Calculated properties

Ag$_{6}$V$_{2}$O$_{13}$As$_{2}$ (C2/c) was studied in DFT (r2SCAN), where its rms displacement along one axis at 0 K (Ag) equals 0.052 Å, its rms displacement along one axis at 0 K (V) equals 0.043 Å, its rms displacement along one axis at 0 K (As) equals 0.039 Å and its rms displacement along one axis at 0 K (O) equals 0.064 Å.
CoCs$_{2}$O$_{3}$ (Cmce) was studied in r²SCAN+U, where its rms displacement along one axis at 0 K (Cs) equals 0.047 Å, its rms displacement along one axis at 0 K (Co) equals 0.042 Å and its rms displacement along one axis at 0 K (O) equals 0.069 Å.
Within DFT (r2SCAN), TiCu$_{3}$Cs$_{2}$F$_{12}$ (P2$_{1}$/c) is found to have a rms displacement along one axis at 0 K (Cs) of 0.053 Å, a rms displacement along one axis at 0 K (Cu) of 0.044 Å, a rms displacement along one axis at 0 K (Ti) of 0.045 Å and a rms displacement along one axis at 0 K (F) of 0.072 Å.
Within DFT (r2SCAN), AgCaAs (Pnma) is found to have a rms displacement along one axis at 0 K (Ca) of 0.051 Å, a rms displacement along one axis at 0 K (Ag) of 0.047 Å and a rms displacement along one axis at 0 K (As) of 0.042 Å.
Within r²SCAN+rVV10, ordered FeTe$_{0.25}$Se$_{0.75}$ (Amm2) is found to have a rms displacement along one axis at 0 K (Fe) of 0.047 Å, a rms displacement along one axis at 0 K (Te) of 0.040 Å and a rms displacement along one axis at 0 K (Se) of 0.045 Å.
Within DFT (r2SCAN), Ga$_{2}$SrP$_{2}$ (P6$_{3}$/mmc) is found to have a rms displacement along one axis at 0 K (Sr) of 0.042 Å, a rms displacement along one axis at 0 K (Ga) of 0.043 Å and a rms displacement along one axis at 0 K (P) of 0.049 Å.
MgMnO3 (Pnma) was studied in r²SCAN+U, where its rms displacement along one axis at 0 K (Mg) equals 0.053 Å, its rms displacement along one axis at 0 K (Mn) equals 0.033 Å and its rms displacement along one axis at 0 K (O) equals 0.053 Å.
Within r²SCAN+U, Fe$_{10}$O$_{11}$ (P-1) is found to have a rms displacement along one axis at 0 K (Fe) of 0.042 Å and a rms displacement along one axis at 0 K (O) of 0.055 Å.
Within r²SCAN+rVV10, Ga$_{2}$Mg$_{2}$Se$_{4}$S (P-3m1) is found to have a rms displacement along one axis at 0 K (Mg) of 0.061 Å, a rms displacement along one axis at 0 K (Ga) of 0.044 Å, a rms displacement along one axis at 0 K (Se) of 0.044 Å and a rms displacement along one axis at 0 K (S) of 0.054 Å.
VSr$_{2}$S$_{4}$ (Pnn2) was studied in r²SCAN+rVV10, where its rms displacement along one axis at 0 K (Sr) equals 0.050 Å, its rms displacement along one axis at 0 K (V) equals 0.045 Å and its rms displacement along one axis at 0 K (S) equals 0.057 Å.
Within r²SCAN+rVV10, In$_{2}$SiTe (I-42d) is found to have a rms displacement along one axis at 0 K (In) of 0.045 Å, a rms displacement along one axis at 0 K (Si) of 0.053 Å and a rms displacement along one axis at 0 K (Te) of 0.041 Å.
orthorhombic CrSmO$_{3}$ was studied in r²SCAN+U, where its rms displacement along one axis at 0 K (Sm) equals 0.031 Å, its rms displacement along one axis at 0 K (Cr) equals 0.034 Å and its rms displacement along one axis at 0 K (O) equals 0.053 Å.
Within DFT (r2SCAN), AlCu$_{7}$ (Fm-3m) is found to have a rms displacement along one axis at 0 K (Cu) of 0.043 Å and a rms displacement along one axis at 0 K (Al) of 0.050 Å.
Sr$_{6}$N$_{2}$Te$_{3}$ (I4/mmm) was studied in r²SCAN+rVV10, where its rms displacement along one axis at 0 K (Sr) equals 0.045 Å, its rms displacement along one axis at 0 K (N) equals 0.061 Å and its rms displacement along one axis at 0 K (Te) equals 0.042 Å.
La2ZnVO6 (P21/c) was studied in r²SCAN+U, where its rms displacement along one axis at 0 K (La) equals 0.034 Å, its rms displacement along one axis at 0 K (Zn) equals 0.040 Å, its rms displacement along one axis at 0 K (V) equals 0.037 Å and its rms displacement along one axis at 0 K (O) equals 0.058 Å.
ReO2Cl3 (Pnnm) was studied in r²SCAN+rVV10, where its rms displacement along one axis at 0 K (Re) equals 0.038 Å, its rms displacement along one axis at 0 K (O) equals 0.070 Å and its rms displacement along one axis at 0 K (Cl) equals 0.061 Å.
Within DFT (r2SCAN), MgAl2O4 (P3m1) is found to have a rms displacement along one axis at 0 K (Mg) of 0.046 Å, a rms displacement along one axis at 0 K (Al) of 0.042 Å and a rms displacement along one axis at 0 K (O) of 0.049 Å.
Al$_{3}$FeSr$_{2}$O$_{8}$ (P2$_{1}$) was studied in r²SCAN+U, where its rms displacement along one axis at 0 K (Sr) equals 0.043 Å, its rms displacement along one axis at 0 K (Fe) equals 0.040 Å, its rms displacement along one axis at 0 K (Al) equals 0.044 Å and its rms displacement along one axis at 0 K (O) equals 0.060 Å.
ilmenite SnCdO$_{3}$ was studied in DFT (r2SCAN), where its rms displacement along one axis at 0 K (Cd) equals 0.037 Å, its rms displacement along one axis at 0 K (Sn) equals 0.031 Å and its rms displacement along one axis at 0 K (O) equals 0.055 Å.
Co$_{3}$Ni$_{2}$O$_{8}$ (P-1) was studied in r²SCAN+U, where its rms displacement along one axis at 0 K (Ni) equals 0.037 Å, its rms displacement along one axis at 0 K (Co) equals 0.033 Å and its rms displacement along one axis at 0 K (O) equals 0.049 Å.
SrTl$_{2}$O$_{4}$ (Pnma) was studied in DFT (r2SCAN), where its rms displacement along one axis at 0 K (Tl) equals 0.031 Å, its rms displacement along one axis at 0 K (Sr) equals 0.040 Å and its rms displacement along one axis at 0 K (O) equals 0.061 Å.
GaAgLa$_{2}$S$_{5}$ (Cmc2$_{1}$) was studied in DFT (r2SCAN), where its rms displacement along one axis at 0 K (Ag) equals 0.053 Å, its rms displacement along one axis at 0 K (La) equals 0.038 Å, its rms displacement along one axis at 0 K (Ga) equals 0.044 Å and its rms displacement along one axis at 0 K (S) equals 0.053 Å.
RuLa$_{2}$Ba$_{4}$SbO$_{12}$ (C2/m) was studied in DFT (r2SCAN), where its rms displacement along one axis at 0 K (Ba) equals 0.040 Å, its rms displacement along one axis at 0 K (La) equals 0.031 Å, its rms displacement along one axis at 0 K (Ru) equals 0.030 Å, its rms displacement along one axis at 0 K (Sb) equals 0.028 Å and its rms displacement along one axis at 0 K (O) equals 0.066 Å.
Within r²SCAN+rVV10, BaSr5S6 (C2/m) is found to have a rms displacement along one axis at 0 K (Ba) of 0.038 Å, a rms displacement along one axis at 0 K (Sr) of 0.043 Å and a rms displacement along one axis at 0 K (S) of 0.054 Å.